| Compound | Symmetry | Case | Functional | Remark | Tensile surface stress averaged over directions [N/m] |
|---|---|---|---|---|---|
| orthorhombic PdSrSb2 (001) | Cmcm | terminated by PdSrSb2 over PdSrSb2 | r2SCAN+rVV10 | - | 0.9 |
| tetragonal Ga12NiLa2 (102) | P4/nbm | terminated by Ga over 2 Ga, Ga, 2 Ga, Ga, La2Ni and 2 Ga | r2SCAN | - | 1.4 |
| rhombohedral RuCa3O6 (21-34) | R-3 | terminated by Ca3O6 over 2 Ru | r2SCAN | - | -0.1 |
| monoclinic UNa2Te2O10 (100) | C2/m | terminated by Na over O | r2SCAN | - | -0.7 |
| hexagonal SrC18 (0001) | P-62m | terminated by a half-occupied layer of Sr over 6 C | r2SCAN+rVV10 | - | 1.2 |
| orthorhombic Ni2BaGe2 (010) | Pnma | terminated by a half-occupied layer of Ba over Ge | r2SCAN | - | 0.6 |
| tetragonal Mo5W4 (100) | I4/mmm | terminated by a half-occupied layer of Mo over W2Mo | r2SCAN | - | 5.2 |
| trigonal Sm2O2Se (0001) | P-3m1 | terminated by O over Sm | r2SCAN | 4f levels left out | 4.0 |